formula; space group; case; method; remark; result
amorphous InGaZnO_x (In/Ga/Zn molar ratio 1/1/4); -; "O atom (neighbours Zn at 1.93 Å (which has 4 O), Zn at 1.95 Å (4 O), Zn at 1.95 Å (4 O), Zn at 2.31 Å (5 O); 2.36 Å from the defect) with the most spin in its sphere at interstitial H (charge 0; as H on metal; nearest metals Zn at 1.8 Å, Zn at 2.0 Å, In at 2.4 Å, Zn at 2.6 Å and In at 3.0 Å)"; LAK on r2SCAN geometries; "a learned potential made the glass; the structure isn't a minimum in HSE06; this form is never the stable one in HSE06"; "isotropic ¹⁷O hyperfine coupling -44.0 MHz; principal ¹⁷O hyperfine value (smallest in size) -8.0 MHz; principal ¹⁷O hyperfine value (middle in size) -8.0 MHz; principal ¹⁷O hyperfine value (largest in size) -117 MHz"
InGaZnO₄; P2/m; Oᵢ–Oᵢ center, Ga and Zn ordered in rows, charge -2, C1 symmetry, local vibrational mode: the highest of 2, mainly a stretch of O-O; RPBE at r2SCAN's lattice; "its lab check passed, but had no case like this; the structure may be metastable in r2SCAN; may depend on the cell's size and k-points"; harmonic wavenumber 855 cm-1
amorphous hydrogenated silicon carbonitride (a-SiCN:H) containing 39 at.% hydrogen (Si₃₆N₂₂C₂₈H₅₄ model); -; reaction Si-H + HCl → Si-Cl + H2 of one molecule with one Si-H bond, scission of one typical 1.5 Å bond, first shell of attacked Si: 1 H + 1 N + 2 C, of departing H: 1 Si; transition-state theory on r2SCAN+rVV10; "not checked against measurements; the glass is a bond-switching model; no tunnelling or back reaction"; log10 of the prefactor in s⁻¹ (including the zero-point term, 900 °C) 12.4
(001)-oriented ferroelectric BaTiO₃ film (P4mm) sandwiched between short-circuited TiN(001) electrodes; -; 16 cation planes thick, ending in TiO2 below and BaO above, rock-salt TiN strained to fit the film, abrupt single-domain model, at the bottom electrode; PBEsol with a finer k-mesh on r2SCAN+rVV10 geometries; "the same calculation in r2SCAN+rVV10 missed its lab check; the electrode is strained by up to 6.1%; carriers spilled into the film in r2SCAN+rVV10, so barriers and fields reflect a pinned band edge, not the interface; rough, as the potential in the film isn't linear; includes any change in the interface's bonding"; change in the electron barrier on polarization switching (pointing away from the electrode minus toward it) 0.02 eV
a-InZnO (In:Zn = 1:5); -; 12 In atoms, melt-quench model no. 2, without defects; LAK on r2SCAN geometries; "such values missed their lab check, which had only other elements; a learned potential made the glass"; "mean size of the quadrupole coupling C_Q of ¹¹⁵In (over all) 142 MHz; mean size of the quadrupole coupling C_Q of ¹¹⁵In (over the 8 bonded to 5 O) 149 MHz; mean size of the quadrupole coupling C_Q of ¹¹⁵In (over the 4 bonded to 6 O) 126 MHz"
amorphous SiO₂ film surface with an areal OH density of 4.1/nm²; -; "reaction O-H* + MoO2Cl2 → O-MoO2Cl* + HCl at a full inhibitor layer of dichlorodimethylsilane (bound by SiMe2Cl2 + H* → SiC2H6Cl* + HCl; 2.8 per nm²), 1.45 nm² surface unit cell"; r2SCAN+rVV10; "not checked against measurements; one patch of a glass that a learned potential made; the slab has a lower form"; "transition-state energy (relative to the separated reactants) 0.45 eV; activation barrier (from the adsorbed state) 0.89 eV; reaction energy (from the separated reactants to the adsorbed products) 0.24 eV; reaction energy (from the separated reactants to the separated products) 0.29 eV"
otherwise bare Si(001)-2×1 with one P atom in the nearest like top site that isn't bonded to the site; -; "reaction SiH3* → SiH2* + H* (decomposition of an adsorbed fragment; the group's H moves to a surface Si atom that is three or more bonds from its site, and its Si atom bonds to a surface Si atom that is two bonds from its site) at the two atoms of one dimer (Si-SiH3 and Si-H), surface cell area 2.36 nm²"; HSE06-D3(BJ)//r2SCAN+rVV10; "r2SCAN+rVV10 missed its lab check on barriers; a bare dimer is flat rather than buckled in some state"; "activation barrier 1.07 eV; reverse barrier 1.62 eV"
amorphous Si₃N₄ slab terminated by NH₂ (4.3 nm⁻²) and NH (4.3 nm⁻²); -; "C atom (in C6H10; bonded to 2 C, and to N of the surface) of reacted 3-hexyne (inserted into a surface Si-N bond), adsorbed at an areal density of 0.86/nm²"; r2SCAN+rVV10; "one small patch, and a learned potential made the glass; the surface is metastable, as it has a lower form; other products may be lower"; "shortest bond length C-C 1.35 Å; longest bond length C-C 1.51 Å; bond length C-N (to the surface) 1.38 Å; height above the adsorbate-free surface's top heavy atom 0.3 Å"
Hf₀.₅Zr₀.₅O₂ in the monoclinic P21/c phase with cation-site fractions of 6.25% Gd and 3.12% Si and a compensating O-site vacancy fraction of 1.56%; -; relaxed lattice parameters and positions (zero stress), one Zr₁₅Hf₁₄Gd₂SiO₆₃ SQS, no configurational averaging; DFT (PBEsol); not checked against measurements; "shortest edge of the pseudocubic cell 5.146 Å; middle edge of the pseudocubic cell 5.211 Å; longest edge of the pseudocubic cell 5.306 Å"
α-Al2O3; R-3c; Ag on Al's site, in its lowest form at each charge; hybrid DFT (HSE06); "the supercell may bias an open shell's anisotropy; not checked against measurements"; "transition level above the valence band top at a hydrostatic volume change of -1.5% (-1/-2) 3.813 eV; transition level above the valence band top at a hydrostatic volume change of +1.5% (-1/-2) 3.652 eV; transition level above the valence band top at -2% biaxial strain in the (001) plane (-1/-2) 3.928 eV; transition level above the valence band top at +2% biaxial strain in the (001) plane (-1/-2) 3.333 eV; transition level above the valence band top at -1% strain under uniaxial stress along [100] in the most favourable orientation (-1/-2) 3.793 eV; transition level above the valence band top at +1% strain under uniaxial stress along [100] in the most favourable orientation (-1/-2) 3.690 eV"
Cu (111), bare; -; "tetrakis(dimethylamido)hafnium adsorbed on a full inhibitor layer of HCOOH (bound by HCOOH → CHO2* + ½ H2; 6.7 per nm²), less one molecule per cell,, 1.48 nm² surface unit cell"; optB88-vdW//r2SCAN+rVV10; "not checked against measurements; the inhibitors move aside, over an unknown barrier"; molecular adsorption energy (negative if bound) -1.78 eV
tetragonal BaTiO₃; -; Sn_Ti defect; DFT (r2SCAN); "the perfect host is probably unstable at 0 K; this charge state isn't settled"; "distance from the Sn atom to its nearest neighbour, O (charge +1) 2.04 Å; displacement of the Sn atom from the lattice site (charge +1) 0.10 Å"
elementary step CO₂* + * → CO* + O* on Co(0001); -; -; RPBE//rev-vdW-DF2; not checked against measurements; reaction energy (each species adsorbed separately) -0.49 eV
Si(OH)₃–OSiH₃ + H2O (aqueous Si–O cleavage assisted by H₃PO₄, SiO₂ cluster model); -; 3 additional explicit H₂O, etchant at 1 mol L⁻¹, alternative pathway (associative) rather than the lowest found; LC-ωPBE-D3(BJ)/SMD//B3LYP-D4; this method missed its lab check; Gibbs energy barrier at 25 °C (largest rise from the reactants or any minimum reached first) 83.2 kJ/mol
SiGe (F-43m) with In on 6.25% of the Si sites (1.5×10²¹ cm⁻³); -; ordered alloy, periodic array of neutral dopants, at the undoped r2SCAN lattice, no spin-orbit coupling; LAK on r2SCAN geometries; "not checked against measurements; the mass is rough, as the band is strongly mixed"; band velocity relative to the undoped band's (corrected for the array's band folding, at the Fermi surface) 0.97
MoHCp(CO)3 adsorbed on Mo(110); -; -; detailed balance with unit sticking on r2SCAN+rVV10//rev-vdW-DF2; "the same calculation in rev-vdW-DF2 missed its lab check on binding energies; some starts fell apart, so it may be short-lived"; "log10 of the desorption rate constant in s⁻¹ (200 °C) -43.4; log10 of the desorption rate constant in s⁻¹ (300 °C) -32.2; log10 of the desorption rate constant in s⁻¹ (400 °C) -24.4"
NiSi₂; Fm-3m; isolated 1.71 nm thick (110) slab, 9 monolayers; DFT (r2SCAN); -; density of states at the Fermi level 0.300 states/(eV atom)
a-InZnO (In:Zn = 1:1); -; "O atom (bonded to 3 In; 3.80 Å from the defect) at an O vacancy holding two H (charge 0; as two H on metals; the missing O was bonded to 4 In; nearest metals In at 2.1 Å, In at 2.2 Å, In at 2.2 Å, In at 2.3 Å and Zn at 3.5 Å)"; LAK on r2SCAN geometries; "such values missed their lab check; a learned potential made the glass"; quadrupole coupling C_Q of ¹⁷O 4.00 MHz
Si(100)-(2×1), with one H on each dimer atom; -; "F atom (in F4S, which has no bond to the surface; bonded to S; F-S 1.68 Å; one of 2 alike) of reacted SF6 (split into F4S (with no bond to the surface) and 2 × F (on Si)), coverage 0.85 per nm²"; r2SCAN ΔSCF on r2SCAN+rVV10 geometries; "not checked against measurements; other products may be lower"; initial-state part of the F 1s shift (relative to F bonded to S in gaseous SF6) -1.91 eV
gas-phase reaction MoCl5 + Si(NH2)(OSiH3)3 → Mo(NH2)Cl4 + SiCl(OSiH3)3; -; "second reactant: a molecular model of an amino group on oxide; surface modeled: silicon oxynitride"; PBE0-D3(BJ)//ωB97X-D3(BJ); not checked against measurements; activation enthalpy at 298 K (from separated reactants, doublet path) 0.2 kJ/mol
zircon-type HfSiO₄; -; C_O defect; hybrid DFT (HSE06); -; "distance from the C atom to its nearest neighbour, O (charge +6) 1.22 Å; displacement of the C atom from the lattice site (charge +6) 1.96 Å; distance from the C atom to its nearest neighbour, O (charge +4) 1.13 Å; displacement of the C atom from the lattice site (charge +4) 1.00 Å; distance from the C atom to its nearest neighbour, Si (charge 0) 1.78 Å; displacement of the C atom from the lattice site (charge 0) 0.18 Å"
reaction Mo(N(CH3)2)* + H* → Mo* + HN(CH3)2* on Si-terminated hexagonal MoSi2(10-11); -; -; optB88-vdW//rev-vdW-DF2; this method puts whole depositions too far uphill; reaction energy (each species adsorbed separately) 0.68 eV
formation of 2 CH* from C₂H₂* on Rh(111) at a precoverage of 6.0 CO nm⁻²; -; 1.01 nm² surface supercell; harmonic transition-state theory on RPBE//rev-vdW-DF2; any barrier to entering the layer is left out; log10 of the reaction probability per collision from the gas (300 °C, if the layer doesn't block it) 0.0
perovskite SrTiO3 with 7 Sn for Ti in 8 formula units; -; one quasi-random cell, stress-free, space group P-1, pseudocubic axes a ≤ b ≤ c, single domain at 0 K and fixed strain; r2SCAN+rVV10 with PBEsol's Born charges and ε∞; "this method missed its lab check; omits the quantum motion that keeps real SrTiO3 non-polar"; "lowest principal static permittivity 18.7; middle principal static permittivity 19.9; highest principal static permittivity 23.0"